First-principles data

Within rMS-RPBEl, neutral interstitial O in CaRuO$_{4}$ (space group #80) (24-atom cell, from the pure elements) (remark: doubtful: it includes the strain energy of another functional's geometry) is found to have a defect formation enthalpy ΔH$_{f}$ of 1.31 eV.

A neutral N interstitial in La$_{2}$Zn$_{4}$InGa$_{3}$ (space group #115) (30-atom cell, from the pure elements) was studied in r2SCAN meta-GGA, where its defect formation enthalpy ΔH$_{f}$ equals 0.30 eV.

Within PET-OMat-S (machine-learned potential), a neutral Nb vacancy (next to 3 C and 3 N) in TaNb$_{3}$C$_{2}$N$_{2}$ (space group #187) (32-atom cell, from the pure elements) is found to have a defect formation enthalpy ΔH$_{f}$ of 3.38 eV.

Within SevenNet-0 (machine-learned potential), a neutral Si interstitial in Na4BeAlSi4O12Cl (space group I-4) (46-atom cell, from the pure elements) is found to have a defect formation enthalpy ΔH$_{f}$ of 3.91 eV.

Within SevenNet-l3i5 (machine-learned potential), a neutral B-on-Ir antisite in HfIr3B4 (space group P63/m) (32-atom cell, from the pure elements) is found to have a defect formation enthalpy ΔH$_{f}$ of 1.56 eV.

Within r2SCAN meta-GGA, a neutral Ge vacancy in LiLuPdGe (space group #216) (32-atom cell, from the pure elements) is found to have a defect formation enthalpy ΔH$_{f}$ of 3.63 eV.

A neutral S vacancy (4-fold site) in CaSn2S5 (space group Pmmn) (32-atom cell, from the pure elements) was studied in PBEsol+D3(BJ) (remark: doubtful: it includes the strain energy of another functional's geometry), where its defect formation enthalpy ΔH$_{f}$ equals 1.99 eV.

Within SevenNet-0 (machine-learned potential), a neutral Zn vacancy in Y$_{3}$PdZn$_{2}$ (space group #123) (24-atom cell, from the pure elements) is found to have a defect formation enthalpy ΔH$_{f}$ of 1.13 eV.

Neutral interstitial H in AgHS (space group #12) (24-atom cell, from the pure elements) was studied in SCAN (remark: doubtful: it includes the strain energy of another functional's geometry), where its defect formation enthalpy ΔH$_{f}$ equals 1.64 eV.

Neutral interstitial Ge in CaCoNiGe$_{2}$ (space group #119) (25-atom cell, from the pure elements) was studied in DFT-LDA (remark: doubtful: it includes the strain energy of another functional's geometry), where its defect formation enthalpy ΔH$_{f}$ equals 2.24 eV.

A neutral Nb vacancy in Nb$_{2}$Pd$_{9}$Zn (space group #123) (24-atom cell, from the pure elements) was studied in r2SCAN meta-GGA, where its defect formation enthalpy ΔH$_{f}$ equals 2.66 eV.

A neutral O interstitial in Y$_{4}$ScP$_{5}$ (space group #87) (30-atom cell, from the pure elements) was studied in SevenNet-l3i5 (machine-learned potential), where its defect formation enthalpy ΔH$_{f}$ equals -2.46 eV.